Crystal & Symmetry & Functional & Real part of the dielectric function at 633 nm & Dielectric loss factor ε″ at 633 nm wavelength \\
\hline
orthorhombic BaNi$_{2}$Ga$_{2}$ & Fddd & r2SCAN & -4.5 & 9.0 \\
orthorhombic Sr$_{2}$InAl & Amm2 & r2SCAN & -2.7 & 12 \\
tetragonal TiVSb & I4/mmm & r2SCAN & 0.71 & 18 \\
LaNiIrSnP & P4/nmm & r2SCAN & 5.6 & 25 \\
monoclinic Pd$_{3}$Cu$_{4}$Au$_{2}$ & C2/m & r2SCAN & -9.1 & 17 \\
hexagonal U$_{2}$Ga$_{3}$Al & P6$_{3}$/mmc & r2SCAN & 7.4 & 30 \\
ZnF3 & R-3c & r2SCAN & -2.5 & 4.2 \\
cubic Sr$_{2}$FeZrO$_{6}$ & Fm$\bar{3}$m & r²SCAN+U & 2.3 & 1.3 \\
triclinic C$_{18}$H$_{8}$N$_{4}$Se$_{2}$Te$_{2}$ & P$\bar{1}$ & r²SCAN+rVV10 & 0.90 & 1.8 \\
Sc3RuAl3Sn2 & P-62m & r2SCAN & 7.0 & 16 \\
hexagonal LaPt$_{6}$Ge$_{3}$Si & P$\bar{6}$m2 & r2SCAN & 3.2 & 18 \\
Mg2ZnIn & Pmmm & r2SCAN & -20 & 27 \\